According to DFT-r2SCAN, Se on the N site (next to 2 Nb and 4 Ti) in NbTi5C3N3 (space group No. 8) (dopant: Se, 11.1%) has an a of 10.28 Å, a cell length b of 3.092 Å, a lattice constant c of 8.775 Å, a mean dopant-site bond length (CN = 6) of 2.425 Å and an atomic volume change ΔΩ/Ω0 of 4.467 %. At the DFT-PBE level, the (001) surface of CoNiSi4 (space group C2/m) (12.9 Å film) shows an electronic density of states near the Fermi level (within about 0.2 eV) of 0.367 states/eV per atom. According to WC, GaIn2NAs2(100) (space group No. 44) (5.9 Å thick film) (remark: doubtful: it includes the strain energy of another functional's geometry) has an E_surf of 0.57 J/m². According to DFT-PBE, a (010) film of YScInN3 (about 7 Å thick (on the ordered crystal's own axes)) has an a of 3.345 Å, a cell length b of 9.937 Å, a mean NN distance of 2.297 Å and a thickness between the outermost atoms of 4.725 Å. According to PBE+D3(BJ), Sn2TiSe6 (space group No. 148) has an electronic density of states near the Fermi level (within about 0.4 eV) of 0.464 states/eV per atom. At the DFT-r2SCAN level, Cd8SSeTe6 (space group Pmm2) shows an electron effective mass m* of 0.09 m0. At the r²SCAN+rVV10 level, a neutral Ti-on-W antisite in Ti2WSi6 (space group C222) (36-atom cell, from the pure elements) (remark: doubtful: it includes the strain energy of another functional's geometry) shows an E_form of -0.60 eV. At the DFT-r2SCAN level, Ga substituting for Ti in TiO2-II (space group Pbcn) (12.5% Ga) shows an a of 4.535 Å, a cell length b of 5.528 Å, a lattice constant c of 4.924 Å, a mean dopant-site bond length (CN = 6) of 1.988 Å and an atomic volume change ΔΩ/Ω0 of 0.202 %. At the DFT-r2SCAN level, the (001) surface of FePdSi2 (space group P21) (14.0 Å film) (remark: doubtful) shows an electron work function of 4.65 eV. At the HSE06@PBE level, the (11-20) surface of In2AlP2As (space group P3m1) (4.2 Å film) shows an ionization potential of 5.93 eV. At the SevenNet-0 (machine-learned potential) level, ordered Ge0.25Si0.75 (space group No. 63) shows a cell volume per atom of 21.1 Å^3/atom. According to DFT-PBE, a slab model of the (100) surface of SnSrP (approximately 9 Å thick, indexed in the unit cell of the ordered structure) has a theoretical Eg of 0.00 eV. At the DFT-r2SCAN level, the neutral Ti vacancy in ordered Zr0.75Ti0.25C (space group No. 221) (32-site supercell) shows an average outward displacement of the defect's nearest neighbors of 0.194 Å and a maximum host-atom displacement Δr_max of 0.194 Å. At the r²SCAN+rVV10 level, Cd on the Al site in lithium aluminium hydride (LiAlH4) (space group No. 215) (substituted fraction x = 1/8) shows a total spin magnetic moment of the cell of 1 Bohr magnetons and a highest spin moment of any atom of 0.074 Bohr magnetons. According to r²SCAN+D3(BJ), a 2D sheet of ordered Hf0.8Zr0.2Se2 (space group No. 12) (layer count 1) has a formation energy of -1.48 eV/atom. According to DFT-r2SCAN, HfV2H4 (space group I41/a) (remark: doubtful: it includes the strain energy of another functional's geometry) has a formation energy of -0.35 eV/atom. According to RPBE, Y2Sc3AlN6 (space group Cm) has a theoretical Eg of 0.40 eV. According to DFT-r2SCAN, N substituting for O (next to 2 Ge and 1 Ti) in TiGeO4 (space group Cmmm) (25% N) has a total spin magnetic moment of the cell of 1 Bohr magnetons. At the PET-OMat-S (machine-learned potential) level, Hf3As2S3(10-10) (space group No. 189) (6.2 Å thick film) shows an E_surf of 1.44 J/m². At the DFT-r2SCAN level, Ni5Pd (space group No. 10) shows an electronic density of states near the Fermi level (within about 0.2 eV) of 1.240 states/eV per atom, a spin polarisation of the electronic states near the Fermi level of -76.79 % and a highest spin moment of any atom of 0.791 Bohr magnetons. At the DFT-PBE level, a slab model of the (010) surface of Pt3Sc2Si2 (approximately 9 Å thick, with Hf on the outermost Sc sites) shows an electron work function of 4.21 eV. According to revPBE+D3(BJ), Al2CaGe2(11-20) (space group No. 164) (4.2 Å thick film) (remark: doubtful: it includes the strain energy of another functional's geometry) has an E_surf of 1.11 J/m². According to PBE+D3(BJ), ordered Al0.125In0.875Te0.25Se0.375S0.375 (space group No. 156) has a cell volume per atom of 28.7 Å^3/atom. According to HSE06@PBE, Mo2S3Se (space group Cm) has a theoretical min. direct gap of 1.891 eV.